Simulation summary

According to r2SCAN+rVV10, C2H4 on am-Al2O3 with a surface OH concentration of 7.2×10¹⁴ cm⁻² (undissociated, 0.90 molecules/nm²) (remark: one small patch, and a learned potential made the glass; the surface is metastable, as it has a lower form) has a shortest nonbonded distance from C of the adsorbed species to Al of the substrate surface of 2.74 Å, a largest change in C-C bond length on adsorption of 0.006 Å and a maximum change in C–H bond length upon adsorption of 0.001 Å.